PBEsol gives GaNi₂La (P6₃/mmc) a ΔHf of -0.51 eV/atom.

In the lab, GaAs (F-43m) shows a formation enthalpy of -17 kcal/mol (298 K). MS2 predicts that SC16 gallium arsenide (remark: doubtful: it includes the strain energy of another functional's geometry) has a ΔHf of -0.21 eV/atom.

WC gives NiCoZn₂Cr₂ (Amm2) (remark: doubtful: it includes the strain energy of another functional's geometry) a ΔHf of 0.00 eV/atom.

optPBE-vdW gives ScGe₂InTe₅ (P3m1) a ΔHf of -0.44 eV/atom.

HSE06 gives Hf₂Co₄Si₃Ge (Amm2) a ΔHf of -0.53 eV/atom.

AM05 gives HgZn₅SSe₅ (R3) (remark: doubtful: it includes the strain energy of another functional's geometry) a ΔHf of -0.58 eV/atom.

PBEsol predicts that SnMg4O5 (I4/mmm) has a ΔHf of -2.24 eV/atom.

r2SCAN predicts that HfSnK₂Se₄ (P1̄) has a ΔHf of -1.14 eV/atom.